Relaxed structures from a DFT study of Cr on Ga's site in GaSb (F-43m)

They can include metastable forms and reference structures, such as a clean host or a free molecule. Learned potentials proposed many of the starting structures, and made any amorphous part.

A periodic cell (CrGa127Sb128, net moment 3 μB), relaxed in r2SCAN:
256
Lattice="-12.2643 12.2643 12.2643 12.2643 -12.2643 12.2643 12.2643 12.2643 -12.2643" pbc="T T T"
Sb 10.73 10.73 -10.732
Ga 9.199 9.2 -9.195
Sb 10.731 7.663 -7.665
Sb 7.667 10.735 -7.662
Sb 13.794 10.723 -7.671
Ga 9.197 6.132 -6.131
Ga 15.331 6.132 -6.131
Ga 6.133 9.201 -6.131
Ga 12.264 9.194 -6.132
Ga 9.204 12.266 -6.131
Ga 6.133 15.33 -6.132
Sb 4.599 4.601 -4.599
Sb 10.731 4.599 -4.6
Sb 16.863 4.599 -4.597
Sb 7.667 7.669 -4.599
Sb 13.798 7.664 -4.598
Sb 4.598 10.733 -4.599
Sb 10.741 10.736 -4.599
Sb 7.668 13.797 -4.599
Ga 3.067 3.067 -3.066
Ga 9.197 3.068 -3.067
Ga 15.329 3.066 -3.064
Ga 6.133 6.135 -3.067
Ga 12.263 6.131 -3.065
Ga 9.203 9.202 -3.067
Ga 6.132 12.265 -3.066
Ga 6.134 18.384 -3.079
Sb 4.596 19.908 -1.554
Sb 10.73 1.534 -1.536
Sb 16.863 1.535 -1.53
Sb 1.533 4.6 -1.534
Sb 7.663 4.599 -1.534
Sb 13.795 4.599 -1.531
Sb 4.598 7.666 -1.534
Sb 10.731 7.666 -1.532
Sb 7.667 10.731 -1.533
Sb 4.598 13.797 -1.535
Ga 15.328 0.005 0.004
Ga 21.463 0.003 0.002
Ga 6.133 3.062 0
Ga 12.259 3.065 0.002
Ga 18.397 3.067 0.003
Ga 3.068 6.131 0
Ga 9.195 6.131 0.001
Ga 15.327 6.131 0.003
Ga 0 9.198 0.001
Ga 6.129 9.198 0.001
Ga 12.264 9.199 0
Ga 3.063 12.265 -0.002
Ga 9.203 12.265 -0.004
Ga 6.133 15.33 -0.003
Ga 3.064 18.391 -0.004
Sb 10.728 -1.533 1.533
Sb 1.53 1.527 1.525
Sb 7.662 1.521 1.528
Sb 13.793 1.536 1.536
Sb 19.932 1.536 1.537
Sb -1.524 4.599 1.538
Sb 4.599 4.593 1.535
Sb 10.722 4.595 1.535
Sb 16.862 4.599 1.535
Sb 1.537 7.664 1.534
Sb 7.663 7.663 1.536
Sb 13.792 7.663 1.536
Sb -1.534 10.731 1.533
Sb 4.598 10.733 1.532
Sb 10.731 10.731 1.533
Sb 1.531 13.798 1.531
Sb 7.667 13.798 1.53
Sb -1.535 16.862 1.536
Sb 4.599 16.861 1.53
Sb 1.528 19.922 1.529
Sb 16.86 -1.512 1.554
Ga 6.12 -0.067 2.999
Ga 15.328 -3.062 3.072
Ga 0.001 -0.002 3.064
Ga 12.258 0.001 3.068
Ga 18.398 0.013 3.079
Ga 3.081 3.037 3.065
Ga -3.061 3.067 3.068
Ga 9.177 3.067 3.073
Ga 15.326 3.068 3.068
Ga 0.02 6.123 3.076
Ga 6.132 6.124 3.075
Ga 12.253 6.129 3.069
Ga -3.062 9.195 3.067
Ga 3.068 9.198 3.068
Ga 9.195 9.198 3.068
Ga 15.327 9.196 3.068
Ga -0.001 12.265 3.065
Ga 6.133 12.265 3.063
Ga -3.068 15.329 3.067
Ga 3.065 15.331 3.064
Ga -0.001 18.393 3.068
Ga 6.131 18.395 3.064
Ga 3.062 21.453 3.059
Sb 4.646 1.466 4.532
Sb 10.73 -4.602 4.6
Sb 16.863 -4.597 4.601
Sb 7.662 -1.539 4.587
Sb 13.793 -1.531 4.602
Sb -1.526 1.534 4.601
Sb 10.721 1.532 4.598
Sb 16.86 1.539 4.605
Sb -4.596 4.599 4.599
Sb 1.564 4.589 4.609
Sb 7.643 4.575 4.624
Sb 13.79 4.598 4.601
Sb -1.524 7.66 4.599
Sb 4.599 7.664 4.605
Sb 10.722 7.664 4.603
Sb 16.862 7.663 4.599
Sb -4.597 10.728 4.6
Sb 1.533 10.732 4.599
Sb 7.663 10.732 4.599
Sb 13.795 10.73 4.6
Sb -1.533 13.797 4.6
Sb 4.599 13.797 4.597
Sb -4.601 16.863 4.599
Sb 1.534 16.862 4.6
Sb 4.598 19.927 4.598
Ga 9.197 -6.133 6.134
Ga 15.329 -6.13 6.132
Ga 6.133 -3.066 6.128
Ga 12.259 -3.065 6.131
Ga 3.081 -0.002 6.104
Ga 9.177 0.007 6.133
Ga 15.326 0.002 6.135
Ga 0.013 3.066 6.132
Cr 6.03 3.066 6.133
Ga 12.251 3.066 6.132
Ga -3.061 6.13 6.132
Ga 9.177 6.125 6.131
Ga 15.326 6.13 6.13
Ga -6.131 9.195 6.132
Ga 0 9.202 6.132
Ga 6.133 9.198 6.137
Ga 12.259 9.197 6.133
Ga -3.067 12.265 6.132
Ga 3.067 12.265 6.132
Ga 9.196 12.265 6.131
Ga -6.134 15.33 6.132
Ga 0 15.33 6.132
Ga 6.13 15.33 6.132
Ga 3.08 6.134 6.161
Sb 7.643 1.557 7.641
Sb 10.731 -7.666 7.666
Sb 7.663 -4.6 7.665
Sb 13.795 -4.597 7.665
Sb 4.599 -1.532 7.66
Sb 10.722 -1.532 7.662
Sb 1.564 1.543 7.656
Sb 13.79 1.534 7.664
Sb -1.526 4.597 7.664
Sb 10.721 4.6 7.667
Sb 16.86 4.593 7.659
Sb 4.645 4.666 7.732
Sb -4.597 7.661 7.662
Sb 1.53 7.674 7.671
Sb 7.662 7.671 7.677
Sb 13.793 7.663 7.663
Sb -7.666 10.729 7.663
Sb -1.534 10.733 7.665
Sb 4.598 10.734 7.667
Sb 10.73 10.734 7.664
Sb -4.601 13.798 7.665
Sb 1.534 13.798 7.665
Sb 7.664 13.797 7.665
Ga 9.197 -9.198 9.198
Ga 6.133 -6.133 9.201
Ga 12.263 -6.131 9.198
Ga 3.068 -3.066 9.197
Ga 9.195 -3.065 9.197
Ga 15.327 -3.063 9.197
Ga 0.02 0.009 9.189
Ga 6.132 0.008 9.19
Ga 12.253 0.003 9.195
Ga -3.061 3.065 9.196
Ga 3.08 3.095 9.2
Ga 9.176 3.065 9.192
Ga 15.326 3.064 9.196
Ga 0.001 6.134 9.201
Ga 12.258 6.131 9.197
Ga -3.065 9.197 9.195
Ga 3.062 9.208 9.205
Ga 9.198 9.204 9.2
Ga 15.328 9.194 9.193
Ga -6.133 12.262 9.197
Ga -0.001 12.268 9.197
Ga 6.131 12.266 9.201
Ga 6.12 6.199 9.266
Sb 10.731 -10.731 10.73
Sb 7.667 -7.666 10.735
Sb 4.598 -4.6 10.733
Sb 10.731 -4.599 10.732
Sb 1.537 -1.532 10.73
Sb 7.663 -1.531 10.729
Sb 13.792 -1.531 10.729
Sb -1.524 1.533 10.726
Sb 4.599 1.539 10.73
Sb 10.722 1.537 10.73
Sb -4.597 4.596 10.727
Sb 1.53 4.605 10.74
Sb 7.662 4.611 10.737
Sb 13.793 4.596 10.729
Sb -1.534 7.666 10.732
Sb 10.728 7.665 10.732
Sb -4.599 10.726 10.726
Sb 1.528 10.739 10.736
Sb 7.665 10.737 10.736
Sb 13.792 10.727 10.724
Sb -7.666 13.796 10.729
Sb 4.588 7.715 10.781
Ga -6.13 9.167 12.233
Ga 12.264 -9.198 12.261
Ga 9.203 -6.133 12.268
Ga 6.129 -3.066 12.264
Ga 3.068 0.001 12.264
Ga 9.195 0.002 12.264
Ga 0 3.066 12.268
Ga 6.133 3.07 12.265
Ga 12.259 3.067 12.263
Ga -3.065 6.128 12.263
Ga 3.062 6.139 12.274
Ga 9.198 6.134 12.271
Ga -0.002 9.2 12.266
Ga 6.134 9.23 12.296
Ga 12.262 9.197 12.263
Ga -9.202 12.258 12.255
Ga -3.066 12.262 12.258
Sb -7.676 10.681 13.748
Sb 7.667 -4.599 13.798
Sb 4.598 -1.534 13.799
Sb 1.533 1.532 13.798
Sb 7.663 1.533 13.799
Sb -1.534 4.599 13.799
Sb 4.598 4.601 13.8
Sb -4.599 7.66 13.793
Sb 1.528 7.669 13.805
Sb 7.665 7.67 13.803
Ga 6.132 -6.133 15.331
Ga -0.001 -0.001 15.331
Ga 6.133 -0.003 15.332
Ga -3.067 3.065 15.331
Ga 3.067 3.066 15.331
Ga -0.001 6.131 15.334
Ga 6.131 6.134 15.332
Ga -3.066 9.192 15.329
Sb -1.534 1.534 16.864
Sb 4.599 1.531 16.864
Sb -4.601 4.599 16.864
Sb 1.534 4.598 16.865
Ga 3.065 -0.002 18.397
Ga 0 3.066 18.397
Sb 1.534 1.534 19.929
Ga -0.001 0.001 21.46

A periodic cell (CrGa127Sb128, charge -1, net moment 4 μB), relaxed in r2SCAN:
256
Lattice="-12.2643 12.2643 12.2643 12.2643 -12.2643 12.2643 12.2643 12.2643 -12.2643" pbc="T T T"
Ga 12.257 12.264 -9.198
Sb 13.79 10.728 -7.667
Ga 12.253 9.188 -6.14
Ga 9.184 12.264 -6.146
Sb 4.599 4.591 -4.594
Sb 16.863 4.599 -4.6
Sb 7.662 7.648 -4.608
Sb 13.792 7.66 -4.607
Sb 10.709 10.725 -4.621
Sb 7.662 13.802 -4.605
Ga 3.058 3.069 -3.058
Ga 15.331 3.068 -3.064
Ga 6.126 6.127 -3.064
Ga 12.259 6.127 -3.071
Ga 3.067 9.196 -3.068
Ga 9.19 9.188 -3.076
Ga 15.322 9.195 -3.073
Ga 6.132 12.264 -3.072
Ga 12.234 12.262 -3.096
Sb 13.752 10.724 -1.578
Sb 4.596 1.531 -1.532
Sb 10.736 1.533 -1.529
Sb 16.866 1.537 -1.527
Sb 22.973 1.538 -1.511
Sb 1.528 4.604 -1.525
Sb 7.663 4.596 -1.531
Sb 13.798 4.603 -1.532
Sb 4.599 7.664 -1.531
Sb 10.723 7.66 -1.538
Sb 1.537 10.731 -1.538
Sb 7.663 10.728 -1.539
Sb 4.6 13.8 -1.539
Sb 10.727 13.797 -1.538
Sb 1.54 16.868 -1.538
Sb 1.527 22.995 -1.529
Ga 3.06 0.003 0.001
Ga 15.344 0 0.014
Ga 21.448 -0.001 0.014
Ga 6.13 3.063 0
Ga 12.266 3.068 0.002
Ga 18.394 3.078 0.005
Ga 3.065 6.134 0.005
Ga 9.193 6.13 -0.001
Ga 15.328 6.145 -0.002
Ga 0 9.205 0.005
Ga 6.13 9.199 0
Ga 12.256 9.194 -0.007
Ga 3.066 12.267 -0.005
Ga 9.197 12.261 -0.005
Ga 0.007 15.334 -0.007
Ga 6.133 15.329 0
Ga 3.07 18.398 -0.001
Ga -0.003 21.46 0.002
Sb 4.597 -1.531 1.533
Sb 10.737 -1.537 1.535
Sb 16.87 -1.541 1.54
Sb 22.989 -1.538 1.536
Sb 1.526 1.536 1.535
Sb 7.666 1.53 1.533
Sb 13.803 1.537 1.536
Sb 19.922 1.54 1.54
Sb 4.599 4.597 1.534
Sb 10.729 4.599 1.533
Sb 16.865 4.617 1.536
Sb 1.534 7.668 1.535
Sb 7.664 7.666 1.533
Sb 13.792 7.672 1.534
Sb 4.598 10.733 1.532
Sb 10.73 10.732 1.531
Sb 1.533 13.796 1.531
Sb 7.665 13.795 1.532
Sb -1.529 16.856 1.534
Sb 4.6 16.862 1.533
Sb 1.534 19.929 1.534
Ga 3.065 -3.065 3.065
Ga 9.198 -3.065 3.067
Ga 6.132 0 3.066
Ga 12.27 0 3.066
Ga 18.396 0 3.066
Ga 3.065 3.064 3.067
Ga 9.198 3.065 3.065
Ga 15.334 3.078 3.064
Ga 0.001 6.137 3.072
Ga 6.132 6.132 3.066
Ga 12.262 6.137 3.061
Ga -3.075 9.24 3.106
Ga 3.065 9.201 3.068
Ga 9.198 9.201 3.064
Ga -0.005 12.264 3.066
Ga 6.132 12.264 3.066
Ga 3.065 15.327 3.064
Ga 9.198 15.327 3.068
Ga 0.001 18.391 3.061
Sb 4.599 -4.598 4.598
Sb 10.729 -4.6 4.599
Sb 7.666 -1.531 4.6
Sb 13.803 -1.538 4.596
Sb 19.922 -1.541 4.593
Sb -1.54 1.537 4.596
Sb 4.597 1.53 4.6
Sb 10.737 1.536 4.598
Sb 16.87 1.54 4.593
Sb 1.534 4.599 4.599
Sb 7.665 4.597 4.598
Sb 13.806 4.616 4.596
Sb -1.528 7.672 4.599
Sb 4.6 7.666 4.599
Sb 10.729 7.668 4.598
Sb 1.533 10.732 4.602
Sb 7.665 10.733 4.601
Sb -4.557 10.798 4.642
Sb -1.535 13.792 4.605
Sb 4.598 13.795 4.601
Sb 10.73 13.796 4.602
Sb 1.534 16.86 4.598
Sb 7.664 16.862 4.599
Sb -1.542 19.912 4.596
Ga 9.193 -6.13 6.133
Ga 6.13 -3.063 6.133
Ga 12.266 -3.069 6.131
Ga 18.394 -3.079 6.128
Ga 3.06 -0.003 6.132
Ga 9.203 0.003 6.132
Ga 15.344 -0.001 6.118
Ga -0.003 3.068 6.131
Ga 6.134 3.063 6.133
Ga 12.274 3.076 6.124
Ga 18.398 3.078 6.128
Ga -3.065 6.145 6.135
Ga 3.07 6.13 6.133
Ga 9.199 6.134 6.128
Ga 15.346 6.165 6.117
Ga -6.093 9.24 6.124
Ga 0.007 9.194 6.14
Ga 6.133 9.199 6.133
Ga 12.263 9.205 6.128
Ga 3.066 12.261 6.137
Ga 9.197 12.267 6.137
Ga 0 15.323 6.128
Ga 6.13 15.329 6.133
Ga -3.083 18.363 6.117
Ga 3.065 18.394 6.128
Ga -3.015 12.243 6.185
Sb 13.819 1.538 7.644
Sb 10.723 -7.661 7.67
Sb 7.663 -4.597 7.664
Sb 13.797 -4.604 7.665
Sb 4.596 -1.532 7.665
Sb 10.736 -1.534 7.661
Sb 16.866 -1.538 7.659
Sb 1.527 1.533 7.661
Sb 7.667 1.531 7.665
Sb -1.534 4.603 7.665
Sb 4.6 4.596 7.664
Sb 10.736 4.604 7.658
Sb 16.866 4.616 7.657
Sb -4.6 7.672 7.671
Sb 1.54 7.66 7.67
Sb 7.664 7.664 7.664
Sb 13.799 7.674 7.663
Sb -1.489 10.724 7.71
Sb 4.6 10.728 7.672
Sb 10.727 10.731 7.671
Sb -4.594 13.792 7.665
Sb 1.537 13.797 7.671
Sb 7.663 13.8 7.672
Sb -1.536 16.854 7.663
Ga 9.19 -9.189 9.209
Ga 6.126 -6.127 9.197
Ga 12.259 -6.128 9.204
Ga 9.193 -3.059 9.198
Ga 6.132 0 9.203
Ga 12.294 0.002 9.169
Ga -3.068 3.068 9.196
Ga 3.07 3.059 9.198
Ga 9.205 3.069 9.191
Ga 15.338 3.076 9.188
Ga -6.127 6.137 9.2
Ga 0.004 6.127 9.204
Ga 6.137 6.127 9.197
Ga 12.269 6.136 9.194
Ga -9.194 9.205 9.199
Ga -3.059 9.194 9.206
Ga 3.074 9.188 9.209
Ga 9.196 9.196 9.201
Ga -6.133 12.264 9.194
Ga 0.029 12.262 9.228
Ga 6.132 12.264 9.205
Ga 12.234 12.266 9.228
Ga -3.071 15.323 9.199
Sb 7.662 -7.648 10.74
Sb 4.599 -4.592 10.726
Sb 10.729 -4.591 10.734
Sb 7.671 -1.529 10.732
Sb 4.593 1.528 10.732
Sb 10.775 1.539 10.687
Sb -4.6 4.599 10.733
Sb 1.535 4.59 10.734
Sb 7.664 4.591 10.726
Sb 4.601 7.648 10.74
Sb -7.664 7.668 10.733
Sb -1.529 7.66 10.739
Sb 10.73 7.661 10.732
Sb -4.597 10.732 10.732
Sb 7.662 10.726 10.737
Sb 1.554 10.726 10.753
Ga 3.013 -0.021 12.212
Ga 9.25 0.021 12.213
Ga 12.253 -9.189 12.273
Ga 9.182 -6.1 12.28
Ga 6.092 -3.024 12.273
Ga 6.171 3.023 12.273
Ga -0.001 3.059 12.269
Ga -3.066 6.13 12.269
Ga 3.081 6.099 12.28
Ga 9.2 6.119 12.262
Ga -6.131 9.201 12.264
Ga 0.01 9.188 12.273
Ga 6.134 9.185 12.269
Ga -3.062 12.261 12.265
Sb 10.722 -7.648 13.801
Sb 7.655 -4.55 13.807
Sb 4.556 -1.466 13.755
Sb 10.73 -1.529 13.792
Sb 1.533 1.528 13.792
Sb 7.707 1.465 13.755
Sb 4.608 4.549 13.807
Sb -1.535 4.596 13.799
Sb 1.541 7.648 13.801
Sb 7.662 7.646 13.8
Sb -4.6 7.666 13.799
Ga 9.193 -9.186 15.333
Ga 6.132 -6.099 15.331
Ga 3.074 -3.024 15.291
Ga 0.004 0 15.331
Cr 6.131 -0.001 15.331
Ga 9.189 3.023 15.291
Ga -6.133 6.132 15.331
Ga -0.002 6.127 15.336
Ga 6.132 6.099 15.331
Ga 3.07 9.185 15.333
Ga 9.193 9.185 15.328
Ga 3.074 3.023 15.37
Sb 7.662 -7.647 16.861
Sb 4.608 -4.55 16.854
Sb 1.533 -1.529 16.87
Sb 4.556 1.465 16.906
Sb 7.655 4.549 16.854
Sb 1.527 4.591 16.863
Sb 4.601 7.646 16.861
Ga 3.013 0.021 18.449
Ga 6.092 3.023 18.388
Ga -0.008 3.069 18.404
Ga 3.063 6.119 18.399
Sb 4.593 -1.529 19.929
Sb 1.488 1.539 19.975
